Computed values

| Formula | System | Method | Remark | Shortest bond from adsorbate Si to surface Ru [Å] | Shortest bond from adsorbate H to surface Ru [Å] | Longest Si-H bond length within the adsorbate [Å] | Si-Si bond length within the adsorbate [Å] |
|---|---|---|---|---|---|---|---|
| SiH3SiH2 adsorbed on Ru(10-15) precovered with 8.9 O per nm² | 1.35 nm² cell | rev-vdW-DF2 | the layer rearranges into a higher form than its reference, and a lower one may exist; an adsorbate has partly split; an adsorbed state may be short-lived; the search may have missed a lower arrangement of the layer | 2.34 | 1.70 | 1.76 | 2.78 |